Within r2SCAN+rVV10, tetragonal NiPtSi2(110) (space group P4mm, no. 99) (d_slab = 9.2 Å) (remark: doubtful: the cells may differ in a second way, such as a distortion that only some of them made, so their differences needn't come from the stated change) is found to have a DOS within ~0.2 eV of E_F of 0.191 states/eV per atom.